Calculated properties

compound; symmetry; method; result
orthorhombic MgAu6In; Amm2; r²SCAN; "mean Bader charge (Mg) 1.65 e; mean Bader charge (Au) -0.44 e; mean Bader charge (In) 0.98 e"
orthorhombic TaNiRuPt; Pmmm; r²SCAN; "mean Bader charge (Ta) 1.57 e; mean Bader charge (Ni) -0.06 e; mean Bader charge (Ru) -0.43 e; mean Bader charge (Pt) -1.07 e"
trigonal Ba3Mg2Au4Ga2; P-3m1; r²SCAN; "mean Bader charge (Ba) 1.27 e; mean Bader charge (Mg) 1.41 e; mean Bader charge (Au) -1.61 e; mean Bader charge (Ga) -0.09 e"
triclinic Ac6CrSi2S14; P1; r2SCAN+rVV10; "mean Bader charge (Cr) 1.18 e; mean Bader charge (Ac) 2.10 e; mean Bader charge (Si) 2.71 e; mean Bader charge (S) -1.37 e"
Ba3CuGa2; C2/c; r²SCAN; "mean Bader charge (Ba) 1.02 e; mean Bader charge (Cu) -0.93 e; mean Bader charge (Ga) -1.06 e"
orthorhombic CaCu2O4; Pbcm; r²SCAN; "mean Bader charge (Ca) 1.62 e; mean Bader charge (Cu) 1.28 e; mean Bader charge (O) -1.05 e"
monoclinic Ni4ZnSb; C2/m; r²SCAN; "mean Bader charge (Ni) -0.13 e; mean Bader charge (Zn) 0.31 e; mean Bader charge (Sb) 0.23 e"
tetragonal Ni5Cu2Ga; I4/mmm; r²SCAN; "mean Bader charge (Ni) -0.10 e; mean Bader charge (Cu) 0.02 e; mean Bader charge (Ga) 0.45 e"